Computed values

Crystal & System & Method & Remark & Result \\
\hline
the aqueous cleavage of the Ge-Ge bond of GeH(GeH3)2-GeH3 (a cluster model of germanium) by OH⁻ with N(CH3)4⁺ & 3 further explicit waters, etchant at 1 mol/L, its parts already together, direct path with no adduct & ωB97M-V/SMD//B3LYP-D4 & this method missed its lab check; ωB97M-V's barriers for Ge and SiGe are far above those from measured etch rates & activation free energy at 25 °C (largest rise from the reactants or any earlier minimum) 103.8 kJ/mol; base-10 logarithm of the per-bond Eyring rate in s⁻¹ at 25 °C and a pre-associated etchant concentration of 1 mol L⁻¹ -5.4 \\
aqueous HF etching of the Ge-O bond in a Ge(GeH3)2(OH)-OGeH3 cluster modelling native germanium oxide & 3 additional explicit H₂O, etchant at 1 mol L⁻¹, alternative pathway (associative) rather than the lowest found & ωB97M-V/C-PCM//B3LYP-D4 & this method missed its lab check & activation free energy at 25 °C (largest rise from the reactants or any earlier minimum) 68.1 kJ/mol \\